First-principles data

1. Ra3AlO5 [I4/mcm, No. 140]: DFT-r2SCAN radium 6d density of states at the Fermi energy per eV per radium atom 0.051, aluminum 3p density of states at the Fermi energy per eV per aluminum atom 0.003, oxygen 2p density of states at the Fermi energy per eV per oxygen atom 0.79
2. BaSrHgSn [F-43m, No. 216]: DFT-r2SCAN NN Ba–Hg separation 3.58 angstrom, NN Ba–Sn separation 3.58 angstrom, NN Sr–Hg separation 3.58 angstrom
3. Na2Cu5Si4O14 [P-1, No. 2]: r²SCAN shifted to the HSE06 gap E_onset (direct absorption, α = 1/μm) 4.05 eV, calculated absorption threshold measured from the band-gap energy 0.01 eV, E_onset (direct absorption, α = 10/μm) 4.12 eV, α_direct at λ = 589 nm 0.00 per μm, ideal solar cell efficiency for a 0.5 μm thick absorber with direct absorption only 0.0 %
4. BaMgAgAl [R3m, No. 160]: DFT-r2SCAN NN Mg–Ag separation 2.76 angstrom, NN Mg–Al separation 2.82 angstrom, NN Ba–Ag separation 3.32 angstrom
5. Sr2CaSnO [P4/mmm, No. 123], tin-119 Mössbauer spectra: r²SCAN+rVV10 Sn IS vs. CaSnO3 or SnO2 1.70 mm/s, quadrupole splitting (QS) at the Sn site 0.54 mm/s, Vzz at the Sn nucleus -6.52 ×10²¹ V/m², (Vxx − Vyy)/Vzz at the Sn site 0.00
6. KSrFeAmO6 [F-43m, No. 216]: r²SCAN+U NN Fe–O separation 1.99 angstrom, NN Am–O separation 2.07 angstrom, NN K–O separation 2.87 angstrom, NN Sr–O separation 2.87 angstrom
7. vacancy-ordered double perovskite Rb2PdCl6 [Fm-3m]: r²SCAN + spin-orbit coupling spin-orbit split-off energy 0.068 eV, spin-orbit-induced spin splitting in the valence band 0.00 meV, linear-in-k valence-band spin-splitting parameter 0.00 eV Å, CB spin splitting 0.00 meV, spin-splitting coefficient α for conduction electrons 0.00 eV Å
8. Ba8Ta7O24 [P3m1, No. 156]: DFT-r2SCAN volume 14.4 Å³/atom
9. CsGd(SO4)2 [R32, No. 155]: DFT-r2SCAN magnetic moment 0.58 Bohr magnetons per atom
10. LaY3Cu4 [P4/mmm, No. 123]: DFT-r2SCAN volume 21.6 Å³/atom
11. Ba4Zn2Al3 [C2/m]: DFT-r2SCAN bulk modulus B 24 GPa
12. Na4Cd3Se5 [Pnma, No. 62]: r²SCAN+rVV10 effective mass of electrons 0.18 m_0
13. BaGdNiFeO5 [P4mm, No. 99]: r²SCAN+U calculated energy gap 1.28 eV
14. HgAu2O4 [I41/a, No. 88]: DFT-r2SCAN ΔE_hull 0.0 meV/atom, atomisation energy per atom 2.96 eV/atom, theoretical density 11.8 g cm⁻³, spin-orbit-corrected formation energy per atom -0.311 eV/atom
15. Mg2Zr3TaN6 [C2/m, No. 12]: DFT-r2SCAN Zr 4d orbital occupancy per atom 2.4, mean energy of the filled zirconium 4d states measured from the Fermi level -4.45 eV, Ta 5d orbital occupancy per atom 3.0, mean energy of the filled tantalum 5d states measured from the Fermi level -4.65 eV, N 2p orbital occupancy per atom 4.4, mean energy of the filled nitrogen 2p states measured from the Fermi level -4.83 eV
16. CdTh(AsO4)2 [I-4m2, No. 119]: DFT-r2SCAN hole eff. mass (ab plane) 3.2 m_0, c-axis hole mass mh,c 4.4 m_0
17. Na3PaTi2Te6 [C2/m, No. 12]: r²SCAN+rVV10 NN Ti–Te separation 2.83 angstrom, NN Pa–Te separation 3.01 angstrom, NN Na–Te separation 3.11 angstrom
18. Y2Pt6B [Fm-3m, No. 225]: DFT-r2SCAN NN Pt–B separation 2.15 angstrom, NN Y–Pt separation 2.96 angstrom
19. SrMg2Ge2 [I4/mmm, No. 139]: DFT-r2SCAN interband ε2 at 0.5 eV 12, interband ε2 at 0.75 eV 7.3, interband ε2 at 1 eV 7.6, interband ε2 at 1.25 eV 8.5, interband ε2 at 1.5 eV 16, interband ε2 at 2 eV 17
20. CoTiSe4 [P2/m, No. 10]: r²SCAN+rVV10 mean atoms-in-molecules (AIM) basin volume for Co 10.3 Å^3, mean atoms-in-molecules (AIM) basin volume for Ti 9.3 Å^3, mean atoms-in-molecules (AIM) basin volume for Se 25.7 Å^3
21. ScHf2TiN4 [P2/m]: DFT-r2SCAN Bader partial charge averaged over Sc sites 1.77 e, Bader partial charge averaged over Hf sites 2.14 e, Bader partial charge averaged over Ti sites 1.74 e, Bader partial charge averaged over N sites -1.95 e
22. Ba3Sr7Ca2 [P2/m]: DFT-r2SCAN resistivity × MFP, worst axis 111 ×10⁻¹⁶ Ω m², spin polarization P of the electric current -35 %
23. Hf6CrIn2 [P-62m, No. 189]: DFT-r2SCAN Hf 5d orbital occupancy per atom 3.0, mean energy of the filled hafnium 5d states measured from the Fermi level -1.51 eV, Cr 3d orbital occupancy per atom 5.1, mean energy of the filled chromium 3d states measured from the Fermi level -1.94 eV, In 5s orbital occupancy per atom 1.1, mean energy of the filled indium 5s states measured from the Fermi level -6.01 eV
24. ScTa4C4 [I4/m, No. 87]: DFT-r2SCAN E_form -0.79 eV/atom